Simulation summary

Li2 Pt1 Sb1 (F-43m, #216), at the r2SCAN equilibrium geometry
functional: DFT-PBEsol
areal ballistic conductance for transport normal to the (001) plane: 0.637 ×10¹⁵ S/m²
areal ballistic conductance for transport normal to the (110) plane: 0.641 ×10¹⁵ S/m²
areal ballistic conductance for transport normal to the (111) plane: 0.662 ×10¹⁵ S/m²

Ir3 Si1 (I4/mcm, #140), at the r2SCAN equilibrium geometry
functional: LAK
areal ballistic conductance for transport normal to the (001) plane: 0.393 ×10¹⁵ S/m²
areal ballistic conductance for transport normal to the (100) plane: 0.382 ×10¹⁵ S/m²
areal ballistic conductance for transport normal to the (110) plane: 0.384 ×10¹⁵ S/m²
areal ballistic conductance for transport normal to the (101) plane: 0.391 ×10¹⁵ S/m²
areal ballistic conductance for transport normal to the (111) plane: 0.393 ×10¹⁵ S/m²

Ba1 Cu2 P4 (Fddd, #70), r²SCAN geometry, a < b < c setting
functional: r²SCAN with spin–orbit coupling
areal ballistic conductance for transport normal to the (001) plane: 0.0738 ×10¹⁵ S/m²
areal ballistic conductance for transport normal to the (100) plane: 0.0705 ×10¹⁵ S/m²
areal ballistic conductance for transport normal to the (010) plane: 0.0772 ×10¹⁵ S/m²
areal ballistic conductance for transport normal to the (110) plane: 0.0762 ×10¹⁵ S/m²
areal ballistic conductance for transport normal to the (101) plane: 0.0716 ×10¹⁵ S/m²
areal ballistic conductance for transport normal to the (011) plane: 0.0797 ×10¹⁵ S/m²

As1 Pd1 Se1 (P2₁3, #198), at the r2SCAN equilibrium geometry
functional: DFT-r2SCAN
areal ballistic conductance for transport normal to the (001) plane: 0.422 ×10¹⁵ S/m²
areal ballistic conductance for transport normal to the (110) plane: 0.422 ×10¹⁵ S/m²
areal ballistic conductance for transport normal to the (111) plane: 0.436 ×10¹⁵ S/m²

B2 Ga1 Rh5 Sc2 (P4/mbm, #127), at the r2SCAN equilibrium geometry
functional: DFT-r2SCAN
areal ballistic conductance for transport normal to the (001) plane: 0.337 ×10¹⁵ S/m²
areal ballistic conductance for transport normal to the (100) plane: 0.202 ×10¹⁵ S/m²
areal ballistic conductance for transport normal to the (110) plane: 0.192 ×10¹⁵ S/m²
areal ballistic conductance for transport normal to the (101) plane: 0.330 ×10¹⁵ S/m²
areal ballistic conductance for transport normal to the (111) plane: 0.323 ×10¹⁵ S/m²

La1 Zn5 (P6/mmm, #191), at the r2SCAN equilibrium geometry
functional: DFT-r2SCAN
areal ballistic conductance for transport normal to the (0001) plane: 0.479 ×10¹⁵ S/m²
areal ballistic conductance for transport normal to the (10-10) plane: 0.381 ×10¹⁵ S/m²
areal ballistic conductance for transport normal to the (11-20) plane: 0.390 ×10¹⁵ S/m²
areal ballistic conductance for transport normal to the (10-11) plane: 0.474 ×10¹⁵ S/m²

Ag3 Ca5 (I4/mcm, #140), at the r2SCAN equilibrium geometry
functional: r²SCAN with spin–orbit coupling
areal ballistic conductance for transport normal to the (001) plane: 0.318 ×10¹⁵ S/m²
areal ballistic conductance for transport normal to the (100) plane: 0.359 ×10¹⁵ S/m²
areal ballistic conductance for transport normal to the (110) plane: 0.360 ×10¹⁵ S/m²
areal ballistic conductance for transport normal to the (101) plane: 0.354 ×10¹⁵ S/m²
areal ballistic conductance for transport normal to the (111) plane: 0.358 ×10¹⁵ S/m²

Rh5Si3 (Pbam), r2SCAN structure, axes c < a < b
functional: LAK
areal ballistic conductance for transport normal to the (111) plane: 0.426 ×10¹⁵ S/m²

α-ThSi2-type LaSi₂
functional: r²SCAN with spin–orbit coupling
remark: not checked against measurements
areal ballistic conductance for transport normal to the (001) plane: 0.495 ×10¹⁵ S/m²
areal ballistic conductance for transport normal to the (100) plane: 0.530 ×10¹⁵ S/m²
areal ballistic conductance for transport normal to the (110) plane: 0.537 ×10¹⁵ S/m²
areal ballistic conductance for transport normal to the (101) plane: 0.520 ×10¹⁵ S/m²
areal ballistic conductance for transport normal to the (111) plane: 0.536 ×10¹⁵ S/m²
mean ballistic G/A, averaged over all planes: 0.521 ×10¹⁵ S/m²

Nb1 P1 V1 (Pnma, #62), DFT-r2SCAN optimised structure, b0 < a0 < c0
functional: DFT-r2SCAN
areal ballistic conductance for transport normal to the (111) plane: 0.636 ×10¹⁵ S/m²

AlB2-type MgB₂ (P6/mmm, #191)
functional: r²SCAN with spin–orbit coupling
remark: not checked against measurements
areal ballistic conductance for transport normal to the (0001) plane: 0.688 ×10¹⁵ S/m²
areal ballistic conductance for transport normal to the (10-10) plane: 0.840 ×10¹⁵ S/m²
areal ballistic conductance for transport normal to the (11-20) plane: 0.843 ×10¹⁵ S/m²
areal ballistic conductance for transport normal to the (10-11) plane: 0.806 ×10¹⁵ S/m²
mean ballistic G/A, averaged over all planes: 0.810 ×10¹⁵ S/m²

Y2Cu2In (P4/mbm), r2SCAN structure
functional: LAK
areal ballistic conductance for transport normal to the (001) plane: 0.677 ×10¹⁵ S/m²
areal ballistic conductance for transport normal to the (100) plane: 0.446 ×10¹⁵ S/m²
areal ballistic conductance for transport normal to the (110) plane: 0.424 ×10¹⁵ S/m²
areal ballistic conductance for transport normal to the (101) plane: 0.679 ×10¹⁵ S/m²
areal ballistic conductance for transport normal to the (111) plane: 0.663 ×10¹⁵ S/m²